DFT results

Tl$_2$Sn$_2$S$_5$ [#15]; r2SCAN+rVV10; magnetic moment 0.00 μ_B/atom
ScSnS$_2$ [#166]; r2SCAN+rVV10; magnetic moment 0.00 μ_B/atom
K3Se3Cl [Amm2]; r2SCAN+rVV10; magnetic moment 0.00 μ_B/atom
Cr$_5$O$_{12}$ [#60]; r2SCAN+U; magnetic moment 0.00 μ_B/atom
V$_2$Os$_7$C [#194]; DFT (r2SCAN); magnetic moment 0.00 μ_B/atom
K$_2$Hg$_2$Cd$_4$TeSe$_6$ [#102]; hybrid DFT (HSE06); magnetic moment 0.00 μ_B/atom
Zn2BeS3 [P-4m2]; hybrid DFT (HSE06); magnetic moment 0.00 μ_B/atom
KBiCl4 [P-1]; r2SCAN+rVV10; magnetic moment 0.00 μ_B/atom
LiBe$_2$AlS$_4$ [#14]; DFT (r2SCAN); magnetic moment 0.00 μ_B/atom
Cu11Zn6GeSe3S15 [P31m]; DFT (r2SCAN); magnetic moment 0.00 μ_B/atom
Zr$_4$BeSiB$_6$ [#187]; DFT (r2SCAN); magnetic moment 0.00 μ_B/atom
PbNd2S4 [I-42d]; hybrid DFT (HSE06) (remark: 4f moments left out); magnetic moment 0.00 μ_B/atom